DFT results

r²SCAN gives FeTa3S6 (P6322) an rms displacement of Fe along c at 298 K of 0.076 Å, a r.m.s. amplitude of thermal vibration of Fe transverse to the c-axis at T = 298 K of 0.090 Å, an rms displacement of Ta along c at 298 K of 0.066 Å, a r.m.s. amplitude of thermal vibration of Ta transverse to the c-axis at T = 298 K of 0.059 Å, an rms displacement of S along c at 298 K of 0.072 Å and a r.m.s. amplitude of thermal vibration of S transverse to the c-axis at T = 298 K of 0.069 Å.

r2SCAN + spin-orbit coupling predicts that the hafnium copper germanide Hf₂CuGe₄ (Cmcm, #63) (remark: The undoped crystal's own electrons and holes change the coefficient by 10 μV/K or more up to 10²¹ per cm³ at 300 K, up to 10²¹ at 600 K and up to 10²¹ at 900 K, and the second set's often at heavier doping and lower temperature too. Those values hang on the overlap, and on giving electrons and holes the same relaxation time) has an undoped electrical conductivity over relaxation time at 300 K of 230 ×10¹⁸ per Ω m s, an undoped electrical conductivity over relaxation time at 600 K of 230 ×10¹⁸ per Ω m s and an undoped electrical conductivity over relaxation time at 900 K of 230 ×10¹⁸ per Ω m s.

r²SCAN predicts that the lead zirconium oxide PbZrO₃ (I4/mcm, #140) (remark: has imaginary modes) has an optical dielectric constant of 6.03, a refractive index of 2.45, a linear birefringence of 0.046, a below-bandgap Fresnel reflectance of 0.177, an electronic polarizability of 10.6 Å³ per formula unit and a maximum polar-mode LO frequency ω_LO of 670 cm-1. Experiment gives PbZrO3 (Pbam) an electronic permittivity of 4.8 and a refractive index of 2.16 (at 589 nm, least principal value).

r2SCAN+U predicts that BCoO₃ (R3̄c, #167) has an rms vibrational amplitude of cobalt along a single axis at T = 298 K of 0.045 Å, an rms vibrational amplitude of boron along a single axis at T = 298 K of 0.058 Å and an rms vibrational amplitude of oxygen along a single axis at T = 298 K of 0.059 Å.

r2SCAN+U predicts that Mg14FeVO16 (Pmmm) (remark: without LO-TO splitting) has an ω_max(Γ) of 635 cm-1.

r2SCAN + spin-orbit coupling gives electron carriers in Ba₂O₆SbSc (Fm3̄m, #225) a peak relaxation-time-normalized power factor at 300 K of 9.4 ×10¹⁰ W/(m K² s), a peak relaxation-time-normalized power factor at 600 K of 25 ×10¹⁰ W/(m K² s) and a peak relaxation-time-normalized power factor at 900 K of 44 ×10¹⁰ W/(m K² s).

r2SCAN and r2SCAN+rVV10 gives Bi2AsS2 (C2/m) an optical dielectric constant of 15.1, an ionic contribution to the dielectric constant of 26.2, a refractive index of 3.89, a linear birefringence of 0.288, a below-bandgap Fresnel reflectance of 0.349 and an electronic polarizability of 25.3 Å³ per formula unit.

r²SCAN gives LaVO4 (P21/c) (at 300 K) a lattice thermal conductivity along the a axis of 2.6 W/(m K), a lattice thermal conductivity along [010] of 2.1 W/(m K) and a lattice part of the thermal conductivity along c of 2.4 W/(m K).

r²SCAN gives C₄N₄PtRb₂ (Imma, #74) an average frequency weighted by the Rb partial VDOS of 68 cm-1, an average frequency weighted by the Pt partial VDOS of 117 cm-1, an average frequency weighted by the C partial VDOS of 728 cm-1 and an average frequency weighted by the N partial VDOS of 508 cm-1.

r2SCAN + spin-orbit coupling gives electron carriers in AsMg₃N (P4/mbm, #127) a Seebeck coefficient at 300 K and a carrier concentration of 1e+18 cm⁻³ of -462 μV K⁻¹, a Seebeck coefficient at 300 K and a carrier concentration of 1e+19 cm⁻³ of -271 μV K⁻¹, a Seebeck coefficient at 300 K and a carrier concentration of 1e+20 cm⁻³ of -119 μV K⁻¹ and a Seebeck coefficient at 300 K and a carrier concentration of 1e+21 cm⁻³ of -35 μV K⁻¹.

r2SCAN+U gives orthorhombic GdO₃V a coefficient of thermal expansion (CTE) in the a direction at 300 K of 1.0 ppm/°C, a thermal expansion coefficient along the b axis at 300 K of 9.4 ppm/°C and a linear thermal expansion coefficient along the c axis at 300 K of 10.9 ppm/°C.

r2SCAN + spin-orbit coupling predicts that Ca₃SeTe₂ (Immm, #71) has an undoped electrical conductivity over relaxation time at 900 K of 0.00014 ×10¹⁸ per Ω m s.

r2SCAN+rVV10 gives chalcopyrite CdGeAs2 (I-42d) (at 600 K) a phonon thermal conductivity of 3.0 W/(m K), a lattice thermal conductivity without isotope scattering of 3.0 W/(m K), a polycrystalline lattice thermal conductivity (100 nm grain size) of 1.7 W/(m K), a phonon thermal diffusivity of 1.8 mm²/s, a constant-volume heat capacity of 1.64 MJ/(m³ K) and a specific-heat-weighted anharmonic phonon linewidth in percent of frequency of 3.1.

r2SCAN and r2SCAN+rVV10 predicts that Ag₂BaS₂Se₂Si (C2, #5) (remark: signs depend on the cell's orientation) has a linear EO (Pockels) coefficient r41 of 0.44 pm/V and a linear EO (Pockels) coefficient r52 of 0.34 pm/V.

r2SCAN + spin-orbit coupling predicts that Ge2AsS2 (C2/m) (remark: The undoped crystal's own electrons and holes change the coefficient by 10 μV/K or more up to 10²¹ per cm³ at 300 K, up to 10²¹ at 600 K and up to 10²¹ at 900 K, and the second set's often at heavier doping and lower temperature too. Those values hang on the overlap, and on giving electrons and holes the same relaxation time. r2SCAN can close a real gap. HSE06 gives these bands no gap) has a lowest principal conductivity over scattering time at 300 K without doping of 4.1 ×10¹⁸ per Ω m s, a lowest principal conductivity over scattering time at 600 K without doping of 4.1 ×10¹⁸ per Ω m s and a lowest principal conductivity over scattering time at 900 K without doping of 4.1 ×10¹⁸ per Ω m s.

r²SCAN predicts that TiFeIrAl (F-43m) has a maximum squared thickness-shear coupling factor of 0.8 %, a highest transverse thin-film piezoelectric coefficient e_31,f of 0.73 C/m² and a maximum piezoelectric energy-harvesting figure of merit (FOM) of 1.3 GPa.

HSE06 + spin-orbit coupling gives electron carriers in BaCa₂Mo₂O₁₂Sr₃ (R3m, #160) a Seebeck coefficient at 900 K and a carrier concentration of 1e+18 cm⁻³ of -751 μV K⁻¹, a Seebeck coefficient at 900 K and a carrier concentration of 1e+19 cm⁻³ of -553 μV K⁻¹, a Seebeck coefficient at 900 K and a carrier concentration of 1e+20 cm⁻³ of -355 μV K⁻¹ and a Seebeck coefficient at 900 K and a carrier concentration of 1e+21 cm⁻³ of -163 μV K⁻¹.

r2SCAN + spin-orbit coupling gives positive charge carriers (holes) in O₄PRh (Imma, #74) (remark: The undoped crystal's own electrons and holes change the coefficient by 10 μV/K or more up to 10¹⁸ per cm³ at 900 K, and the second set's often at heavier doping and lower temperature too. Those values hang on the gap, and on giving electrons and holes the same relaxation time. r2SCAN usually makes a gap too narrow. HSE06 gives these bands a gap of 3.14 eV) a peak relaxation-time-normalized power factor at 300 K of 6.6 ×10¹⁰ W/(m K² s), a peak relaxation-time-normalized power factor at 600 K of 8.9 ×10¹⁰ W/(m K² s) and a peak relaxation-time-normalized power factor at 900 K of 10 ×10¹⁰ W/(m K² s).

r²SCAN gives TiIrZnAl intermetallic (F4̄3m, #216) an rms vibrational amplitude of titanium along a single axis at T = 298 K of 0.071 Å, an rms vibrational amplitude of iridium along a single axis at T = 298 K of 0.073 Å, an rms vibrational amplitude of zinc along a single axis at T = 298 K of 0.101 Å and an rms vibrational amplitude of aluminum along a single axis at T = 298 K of 0.080 Å.

r²SCAN gives La2ScTaO7 (Imma) (at 300 K) an intragrain lattice thermal conductivity along a for a grain size of 100 nm of 1.8 W/(m K), a grain-interior phonon thermal conductivity parallel to b at 100 nm grain size of 1.9 W/(m K) and a c-axis κ_ph within one 100 nm crystallite of 1.4 W/(m K).

r2SCAN+U+rVV10 predicts that the manganese platinum oxide Mn₃PtO₈ (R3̄m, #166) (evaluated at temperature T = 600 K) has a median speed of heat-carrying phonons along the highest-κ direction of 3.4 km/s and a median phonon lifetime (heat-carrying modes, κ_max direction) of 12 ps.

r²SCAN predicts that IrSeSi (P2₁/c, #14) (evaluated at temperature T = 600 K) has a lattice thermal conductivity along the a axis of 10 W/(m K), a lattice thermal conductivity along [010] of 13 W/(m K) and a lattice part of the thermal conductivity along c of 12 W/(m K).

r2SCAN+rVV10 gives Br₄ORb₆ (R3̄c, #167) a constant-volume specific heat capacity at 298 K of 0.316 J/g·K.

HSE06 + spin-orbit coupling predicts that holes in BaGeO3 (P212121) (remark: The holes are so heavy that they may hop rather than move in bands, which the calculation assumes) has a Seebeck coefficient at 300 K and a carrier concentration of 1e+18 cm⁻³ of 790 μV K⁻¹, a Seebeck coefficient at 300 K and a carrier concentration of 1e+19 cm⁻³ of 592 μV K⁻¹, a Seebeck coefficient at 300 K and a carrier concentration of 1e+20 cm⁻³ of 395 μV K⁻¹ and a Seebeck coefficient at 300 K and a carrier concentration of 1e+21 cm⁻³ of 203 μV K⁻¹.